1. Ag1 Ga1 I4 (I-4), at 3 GPa: r2SCAN (remark: without LO-TO splitting) maximum zone-center phonon frequency (no LO-TO splitting) 226 cm⁻¹
2. CaCo2Si2 (I4/mmm), -1.2% biaxial strain in the (001) plane: PBEsol (remark: without LO-TO splitting) maximum zone-center phonon frequency (no LO-TO splitting) 415 cm⁻¹
3. AlAsO4 (F-43m): PBEsol (remark: without LO-TO splitting) maximum zone-center phonon frequency (no LO-TO splitting) 1086 cm⁻¹
4. ordered BaS$_{0.5}$Te$_{0.5}$ (R3m): PBEsol (remark: without LO-TO splitting) maximum zone-center phonon frequency (no LO-TO splitting) 181 cm⁻¹
5. Ba2 Cd1 O3 (C2/c), on the lattice of Ba2ZnO3: PBEsol (remark: without LO-TO splitting) maximum zone-center phonon frequency (no LO-TO splitting) 637 cm⁻¹
6. Cu1 Ga2 Pt1 (I-4m2): r2SCAN (remark: without LO-TO splitting) maximum zone-center phonon frequency (no LO-TO splitting) 203 cm⁻¹
7. Hg2 S5 Te2 Zn5 (R3m): Stillinger-Weber (force field) (remark: without LO-TO splitting) maximum zone-center phonon frequency (no LO-TO splitting) 442 cm⁻¹
8. As2 B3 Sb1 (I-4m2), at 2.5 GPa: PBEsol (remark: without LO-TO splitting) maximum zone-center phonon frequency (no LO-TO splitting) 701 cm⁻¹